DFT results

crystal  case  theory  remark  first (lowest) phonon-scattering resonance frequency, from phase shifts, whether sharp or broad [THz]
3C-silicon carbide  Sn replacing C, +3 charge state with 3 unpaired e⁻  PBEsol (partly with r²SCAN force constants) + T-matrix  not checked against measurements; the defect's scattering is probably a little low; a charged defect's resonance can depend on the cell's size; leaves out scattering by the defect's spin or reorientation; from a small supercell, whose images affect the defect strongly  3.0